According to PBEsol+DMFT, orthorhombic Pt6MnCd5 (#71) has a largest screened d-shell local moment in the paramagnetic phase of 4.033 μ_B and a maximum instantaneous local moment of a d shell of 4.117 μ_B.